Simulation summary

Formula & Space group & Method & Result \\
\hline
LiNiGaAl & F-43m, cubic & r²SCAN & E$_{form}$ -0.43 eV per atom \\
Ca$_{4}$Ti$_{2}$Ta$_{3}$N$_{9}$ & P-3m1, trigonal & r²SCAN & total magnetic moment per atom 0.00 μ_B/atom \\
Na$_{3}$CaCrRe$_{3}$B$_{8}$P$_{16}$ & R3m, rhombohedral & HSE06 & D$_{calc}$ 4.77 g cm⁻³; decomposition energy (negative if stable) 99 meV/atom \\
NaBaBi & P-62m, hexagonal & AMSET without the carriers' screening of phonons (r2SCAN's bands fitted to HSE06's, with spin-orbit coupling) & fraction of hole scattering due to polar phonons in the pure crystal at 300 K 99 %; AMSET p-type PF_best/PF_worst at 300 K and the optimal doping for the best axis 3.8; maximum p-type power factor along the best axis at 300 K from AMSET 3.8 μW/(cm K²); AMSET-predicted p-type electrical conductivity at a carrier density of 10¹⁹ cm⁻³ and T = 300 K 70 S/cm; AMSET-calculated mobility at 300 K for a hole concentration of 10¹⁹ cm⁻³ 44 cm2/V·s \\
CuNb$_{3}$O$_{8}$ & Ibam, orthorhombic & r²SCAN & total magnetic moment per atom 0.00 μ_B/atom \\
Ir$_{2}$FeSn & P4/mmm, tetragonal & phonons alone in PBEsol, with the spins held in order, at 300 K & electron-phonon resistivity ρ$_{e}$-ph at T = 300 K 45.58 μΩ-cm; electron mean free path due to electron-phonon scattering at 300 K 11.7 nm \\
Rb$_{4}$CaP & P4/nmm, tetragonal & r²SCAN & maximum on-site magnetic moment 0.04 μB; saturation magnetisation μ_0M_s 0.01 T; unsigned degree of spin polarisation at E$_{F}$ 1 % \\
InZr$_{2}$Te$_{4}$ & P2/m, monoclinic & r2SCAN+rVV10 & E$_{form}$ -0.86 eV per atom \\